| Crystal | Space group | System | Functional | Remark | Result |
|---|---|---|---|---|---|
| Si | - | O$_\text{i}$-S$_\text{Si}$, charge 0, atom: Si with 1 O at 1.70 Å and 3 Si at 2.35 to 2.50 Å, 1.7 Å from the defect | HSE06 ΔSCF on r²SCAN geometries | such values missed their lab check; one k-point can split like atoms by about 0.3 eV; the frozen core may make Si's shifts 10 to 20% too large | ΔE$_{B}$(Si 2p) relative to the perfect crystal 1.14 eV |
| SiO2 on Si(001) (model 3) | - | Si atom (bonded to 2 O at 1.64 Å and 2 Si at 2.33 to 2.35 Å; 0.6 Å from the defect's centre; 0.9 Å into the Si from the interface) at a regular Si-Si bond with added F (charge +1; 0.6 Å into the Si from the interface) in a stack | r²SCAN ΔSCF on HSE06 geometries | atoms' shifts narrowly missed their lab check; one small model of the interface; the passivant doesn't stay bonded at the defect; the named bond stays whole, and another breaks; the frozen core made Si's shifts 12% too large in test molecules | Si 2p binding energy minus its mean over interior atoms of the silicon without the defect 2.12 eV |
| 4H-SiC/SiO$_{2}$ heterostructure formed on the polar faces (model no. 4) | - | mean line of the regular Si atoms inside the amorphous SiO2 in a stack | HSE06 ΔSCF | one small model of the interface; the frozen core made Si's shifts 12% too large in test molecules; includes this model's interface dipole | Si 2p chemical shift from the average binding energy in the bulk-like region of the 4H-SiC 2.81 eV |
| quartz (SiO$_{2}$) | #154 | S$_\text{O}$-F$_\text{O}$, charge -1, atom: Si with 2 O at 1.66 to 1.67 Å, 1 F at 1.68 Å, 1 S at 2.30 Å and 1 Si at 2.39 Å, 1.1 Å from the defect | r²SCAN ΔSCF | such values missed their lab check; the frozen core may make Si's shifts 10 to 20% too large | ΔE$_{B}$(Si 2p) relative to the perfect crystal -2.00 eV; initial-state component of the silicon 2p XPS chemical shift, referenced to the defect-free host -1.25 eV; final-state contribution to the Si 2p core-level shift relative to the perfect crystal -0.75 eV |
| SiO$_{2}$-capped Si$_{0.75}$Ge$_{0.25}$(110) pseudomorphically strained to silicon | - | Si atom (bonded to 1 O at 1.65 Å, 2 Si at 2.34 to 2.38 Å and 1 Ge at 2.41 Å; 1.0 Å into the Si0.75Ge0.25 from the interface) in a stack | HSE06 ΔSCF | atoms' shifts narrowly missed their lab check; one small model of the interface; the frozen core made Si's shifts 12% too large in test molecules | E$_{B}$ − ⟨E$_{B}$⟩ for Si 2p (average taken inside the Si$_{0.75}$Ge$_{0.25}$) 0.84 eV |